Relaxed structures from a DFT study of CH3NCH adsorbed on Al/Cu-terminated θ-CuAl2(101)

They can include metastable forms and reference structures, such as a clean host or a free molecule. Learned potentials proposed many of the starting structures, and made any amorphous part.

A slab (Al48C2Cu24H4N), relaxed in rev-vdW-DF2 with the first 30 atoms held:
79
Lattice="12.0884 0 0 -3.0221 11.6434 0 0 0 22.5" pbc="T T F"
Al 3.979 2.763 6
Al 10.023 2.763 6
Al 0.957 6.644 6
Al 7.001 6.644 6
Al -2.065 10.525 6
Al 3.979 10.525 6
Cu 0 1.254 6.348
Cu 6.044 1.254 6.348
Cu 3.022 5.135 6.348
Cu 9.066 5.135 6.348
Cu 0 9.016 6.348
Cu 6.044 9.016 6.348
Al 0.957 3.626 6.696
Al 7.001 3.626 6.696
Al 3.979 7.507 6.696
Al 10.023 7.507 6.696
Al 0.957 11.388 6.696
Al 7.001 11.388 6.696
Al 2.065 1.235 7.896
Al 8.11 1.235 7.896
Al -0.957 5.116 7.896
Al 5.088 5.116 7.896
Al 2.065 8.997 7.896
Al 8.11 8.997 7.896
Cu 3.022 3.607 8.244
Cu 9.066 3.607 8.244
Cu 0 7.488 8.244
Cu 6.044 7.488 8.244
Cu 3.022 11.369 8.244
Cu 9.066 11.369 8.244
Al 5.084 2.09 8.591
Al 11.101 2.08 8.589
Al 2.034 5.944 8.607
Al 8.08 5.958 8.598
Al -0.981 9.84 8.583
Al 5.078 9.855 8.583
Al 3.963 7.478 9.681
Al 10.035 7.452 9.739
Al 0.959 11.326 9.741
Al 0.955 3.552 9.757
Al 7.032 3.576 9.78
Al 7.013 11.328 9.75
Cu 2.997 2.034 10.13
Cu 3 9.805 10.133
Cu 9.041 9.795 10.135
Cu 9.046 2.04 10.156
Cu -0.036 5.913 10.151
Cu 6.032 5.913 10.182
Al 0.945 0.493 10.501
Al 7.036 0.452 10.467
Al 3.991 4.371 10.521
Al 7.01 8.198 10.54
Al 0.954 8.264 10.493
Al 9.922 4.41 10.582
Al 5.017 1.888 11.619
Al 11.078 2.004 11.636
Al -1.002 9.759 11.643
Al 2.045 5.909 11.661
Al 5.018 9.717 11.678
Al 8.026 5.927 11.852
Cu 3.004 0.416 12.025
Cu 9.103 0.37 12.025
Cu 0.02 4.312 12.024
Cu 2.984 8.223 12.023
Cu 9.119 8.21 12.029
Cu 6.034 4.137 12.055
Al 4.802 6.686 12.212
Al 1.65 2.512 12.335
Al -1.327 6.434 12.333
Al 7.709 10.246 12.333
Al 1.652 10.308 12.336
Al 7.659 2.34 12.358
C 6.982 5.415 13.499
N 5.689 5.787 13.671
H 7.442 4.944 14.386
H 3.941 5.64 14.85
C 5.029 5.538 14.961
H 5.264 4.523 15.318
H 5.376 6.272 15.706

A slab (Al48C2Cu24H4N), relaxed in rev-vdW-DF2 with the first 30 atoms held:
79
Lattice="12.0884 0 0 -3.0221 11.6434 0 0 0 22.5" pbc="T T F"
Al 3.979 2.763 6
Al 10.023 2.763 6
Al 0.957 6.644 6
Al 7.001 6.644 6
Al -2.065 10.525 6
Al 3.979 10.525 6
Cu 0 1.254 6.348
Cu 6.044 1.254 6.348
Cu 3.022 5.135 6.348
Cu 9.066 5.135 6.348
Cu 0 9.016 6.348
Cu 6.044 9.016 6.348
Al 0.957 3.626 6.696
Al 7.001 3.626 6.696
Al 3.979 7.507 6.696
Al 10.023 7.507 6.696
Al 0.957 11.388 6.696
Al 7.001 11.388 6.696
Al 2.065 1.235 7.896
Al 8.11 1.235 7.896
Al -0.957 5.116 7.896
Al 5.088 5.116 7.896
Al 2.065 8.997 7.896
Al 8.11 8.997 7.896
Cu 3.022 3.607 8.244
Cu 9.066 3.607 8.244
Cu 0 7.488 8.244
Cu 6.044 7.488 8.244
Cu 3.022 11.369 8.244
Cu 9.066 11.369 8.244
Al 5.062 2.079 8.586
Al 11.136 2.092 8.6
Al 2.037 5.956 8.591
Al 8.091 5.957 8.617
Al 5.065 9.837 8.58
Al -0.969 9.854 8.579
Al 3.985 7.449 9.738
Al 10.037 7.48 9.709
Al 0.976 11.323 9.749
Al 6.997 11.326 9.733
Al 0.994 3.575 9.815
Al 6.998 3.555 9.757
Cu 3.01 2.03 10.141
Cu 9.051 2.04 10.139
Cu 6.001 5.911 10.147
Cu 2.999 9.796 10.134
Cu 9.04 9.806 10.129
Cu -0.004 5.905 10.181
Al 0.986 0.454 10.46
Al 6.994 0.493 10.498
Al 10.033 4.361 10.51
Al 0.963 8.203 10.532
Al 6.989 8.267 10.484
Al 3.869 4.405 10.589
Al 11.068 1.881 11.645
Al 5.029 2.003 11.624
Al 5.043 9.765 11.637
Al 8.043 5.894 11.664
Al -1.022 9.72 11.655
Al 1.966 5.958 11.829
Cu 3.067 0.361 12.014
Cu 9.046 0.42 12.026
Cu 6.045 4.306 12.026
Cu 3.078 8.214 12.026
Cu 9.02 8.221 12.006
Cu -0.04 4.136 12.088
Al -1.375 6.53 12.214
Al 7.68 2.508 12.337
Al 4.698 6.426 12.325
Al 1.66 10.231 12.339
Al 7.699 10.317 12.324
Al 1.608 2.306 12.354
N 1.032 5.539 13.531
C -0.303 5.661 13.647
H 2.756 4.644 14.372
H -0.715 5.36 14.625
C 1.804 5.087 14.698
H 1.236 4.346 15.282
H 2.029 5.96 15.33

A slab (Al48C2Cu24H4N), relaxed in rev-vdW-DF2 with the first 30 atoms held:
79
Lattice="12.0884 0 0 -3.0221 11.6434 0 0 0 22.5" pbc="T T F"
Al 3.979 2.763 6
Al 10.023 2.763 6
Al 0.957 6.644 6
Al 7.001 6.644 6
Al -2.065 10.525 6
Al 3.979 10.525 6
Cu 0 1.254 6.348
Cu 6.044 1.254 6.348
Cu 3.022 5.135 6.348
Cu 9.066 5.135 6.348
Cu 0 9.016 6.348
Cu 6.044 9.016 6.348
Al 0.957 3.626 6.696
Al 7.001 3.626 6.696
Al 3.979 7.507 6.696
Al 10.023 7.507 6.696
Al 0.957 11.388 6.696
Al 7.001 11.388 6.696
Al 2.065 1.235 7.896
Al 8.11 1.235 7.896
Al -0.957 5.116 7.896
Al 5.088 5.116 7.896
Al 2.065 8.997 7.896
Al 8.11 8.997 7.896
Cu 3.022 3.607 8.244
Cu 9.066 3.607 8.244
Cu 0 7.488 8.244
Cu 6.044 7.488 8.244
Cu 3.022 11.369 8.244
Cu 9.066 11.369 8.244
Al 5.079 2.097 8.591
Al 11.115 2.079 8.593
Al 2.075 5.981 8.595
Al 8.11 5.962 8.588
Al -0.973 9.829 8.604
Al 5.054 9.84 8.588
Al 0.963 3.58 9.747
Al 0.923 11.365 9.681
Al 7.03 3.552 9.759
Al 10.043 7.441 9.767
Al 3.994 7.453 9.829
Al 7.011 11.321 9.751
Cu 9.057 2.032 10.144
Cu 2.998 2.061 10.118
Cu 0.001 5.934 10.143
Cu 6.055 5.899 10.127
Cu 2.993 9.819 10.189
Cu 9.07 9.809 10.151
Al 0.94 0.523 10.493
Al 7.006 0.494 10.509
Al 4.017 4.352 10.475
Al 10.034 4.377 10.508
Al 7.055 8.227 10.495
Al 1.011 8.273 10.565
Al 2.061 5.855 11.607
Al 5.106 9.757 11.568
Al 4.995 1.998 11.699
Al 11.079 2.008 11.67
Al 8.075 5.875 11.655
Al -0.931 9.808 11.655
Cu 9.099 0.415 12.037
Cu 2.963 0.489 11.997
Cu 0.022 4.324 12.029
Cu 6.098 4.256 12.027
Cu 9.12 8.201 12.037
Cu 3.141 8.151 12.137
Al 1.913 10.795 12.22
Al 1.659 2.558 12.339
Al 4.733 6.288 12.34
Al -1.345 6.402 12.345
Al 7.746 10.296 12.342
Al 7.734 2.491 12.358
C 2.901 9.01 13.863
N 2.479 10.242 13.963
H 3.135 8.514 14.827
H 6.067 0.163 15.245
C 2.341 10.96 15.228
H 1.322 11.365 15.316
H 2.551 10.289 16.074

A slab (Al48C2Cu24H4N), relaxed in rev-vdW-DF2 with the first 30 atoms held:
79
Lattice="12.0884 0 0 -3.0221 11.6434 0 0 0 22.5" pbc="T T F"
Al 3.979 2.763 6
Al 10.023 2.763 6
Al 0.957 6.644 6
Al 7.001 6.644 6
Al -2.065 10.525 6
Al 3.979 10.525 6
Cu 0 1.254 6.348
Cu 6.044 1.254 6.348
Cu 3.022 5.135 6.348
Cu 9.066 5.135 6.348
Cu 0 9.016 6.348
Cu 6.044 9.016 6.348
Al 0.957 3.626 6.696
Al 7.001 3.626 6.696
Al 3.979 7.507 6.696
Al 10.023 7.507 6.696
Al 0.957 11.388 6.696
Al 7.001 11.388 6.696
Al 2.065 1.235 7.896
Al 8.11 1.235 7.896
Al -0.957 5.116 7.896
Al 5.088 5.116 7.896
Al 2.065 8.997 7.896
Al 8.11 8.997 7.896
Cu 3.022 3.607 8.244
Cu 9.066 3.607 8.244
Cu 0 7.488 8.244
Cu 6.044 7.488 8.244
Cu 3.022 11.369 8.244
Cu 9.066 11.369 8.244
Al 5.11 2.1 8.629
Al 11.095 2.073 8.591
Al 2.04 5.963 8.581
Al 8.094 5.962 8.582
Al -0.974 9.848 8.589
Al 5.055 9.835 8.568
Al 0.964 3.556 9.75
Al 10.039 7.445 9.742
Al 3.982 7.451 9.746
Al 7.014 11.296 9.723
Al 7.042 3.606 9.822
Al 0.966 11.334 9.76
Cu -0.015 5.91 10.134
Cu 6.025 5.93 10.144
Cu 2.99 9.791 10.145
Cu 9.052 9.787 10.14
Cu 3.017 2.049 10.152
Cu 9.053 2.032 10.161
Al 7.014 0.427 10.492
Al 0.969 0.481 10.497
Al 3.968 4.395 10.5
Al 10.005 4.384 10.494
Al 7.025 8.205 10.522
Al 0.935 8.261 10.497
Al 11.075 1.957 11.647
Al 5.041 9.692 11.626
Al 5.047 2.004 11.655
Al 1.982 5.881 11.652
Al 8.05 5.853 11.69
Al -1.015 9.763 11.66
Cu 9.098 0.331 11.971
Cu 3.038 0.427 12.032
Cu -0.006 4.28 12.021
Cu 2.989 8.194 12.03
Cu 9.099 8.165 12.027
Cu 5.97 4.371 12.09
Al 7.722 2.388 12.252
Al 1.639 2.494 12.34
Al -1.337 6.393 12.324
Al 4.611 6.428 12.329
Al 7.715 10.237 12.328
Al 1.641 10.278 12.346
C 7.551 4.77 13.444
N 8.056 3.557 13.723
H 7.474 5.452 14.314
H 9.194 2.352 15.011
C 8.528 3.225 15.063
H 9.08 4.076 15.493
H 7.682 2.979 15.727

A slab (Al48C2Cu24H4N), relaxed in rev-vdW-DF2 with the first 30 atoms held:
79
Lattice="12.0884 0 0 -3.0221 11.6434 0 0 0 22.5" pbc="T T F"
Al 3.979 2.763 6
Al 10.023 2.763 6
Al 0.957 6.644 6
Al 7.001 6.644 6
Al -2.065 10.525 6
Al 3.979 10.525 6
Cu 0 1.254 6.348
Cu 6.044 1.254 6.348
Cu 3.022 5.135 6.348
Cu 9.066 5.135 6.348
Cu 0 9.016 6.348
Cu 6.044 9.016 6.348
Al 0.957 3.626 6.696
Al 7.001 3.626 6.696
Al 3.979 7.507 6.696
Al 10.023 7.507 6.696
Al 0.957 11.388 6.696
Al 7.001 11.388 6.696
Al 2.065 1.235 7.896
Al 8.11 1.235 7.896
Al -0.957 5.116 7.896
Al 5.088 5.116 7.896
Al 2.065 8.997 7.896
Al 8.11 8.997 7.896
Cu 3.022 3.607 8.244
Cu 9.066 3.607 8.244
Cu 0 7.488 8.244
Cu 6.044 7.488 8.244
Cu 3.022 11.369 8.244
Cu 9.066 11.369 8.244
Al 5.071 2.079 8.593
Al 11.124 2.097 8.591
Al 2.066 5.962 8.588
Al 8.119 5.98 8.595
Al -0.991 9.84 8.588
Al 5.071 9.829 8.604
Al 7.007 3.581 9.747
Al 6.967 11.365 9.681
Al 0.986 3.551 9.76
Al 3.999 7.441 9.767
Al 10.039 7.453 9.829
Al 0.967 11.321 9.751
Cu 3.013 2.032 10.144
Cu 9.042 2.062 10.117
Cu 0.011 5.899 10.127
Cu 6.045 5.935 10.143
Cu 3.026 9.809 10.151
Cu 9.037 9.819 10.191
Al 0.961 0.493 10.51
Al 6.982 0.524 10.492
Al 3.989 4.377 10.508
Al 10.062 4.351 10.475
Al 1.01 8.228 10.495
Al 7.055 8.273 10.564
Al 8.105 5.853 11.605
Al -0.938 9.758 11.567
Al 5.034 2.009 11.67
Al 11.038 1.997 11.701
Al 2.03 5.876 11.655
Al 5.112 9.809 11.654
Cu 3.055 0.415 12.037
Cu 9.005 0.49 11.996
Cu 0.054 4.256 12.027
Cu 6.066 4.324 12.028
Cu 3.076 8.201 12.037
Cu 9.186 8.149 12.136
Al 7.952 10.793 12.221
Al 7.703 2.56 12.338
Al -1.31 6.288 12.34
Al 4.699 6.402 12.345
Al 1.702 10.296 12.342
Al 1.69 2.491 12.358
C 8.923 8.995 13.864
N 8.497 10.225 13.966
H 9.142 8.493 14.829
C 8.332 10.932 15.235
H 12.05 0.141 15.271
H 7.308 11.328 15.307
H 8.534 10.255 16.077
